First-principles data

formula; space group; functional; total magnetic moment per atom [μB/atom]
Cr3Os; Pm-3n; DFT-PBE; 0.00
NiYb₂H₆; I4/mmm, #139; DFT-r2SCAN; 0.00